FeCo4Ge [Cmme], (001) surface by r²SCAN => work function φ 4.54 eV
tetragonal Sr2NiBON [P4/nmm], (001) face, no spin by r2SCAN+rVV10 => surface energy 0.72 J m⁻²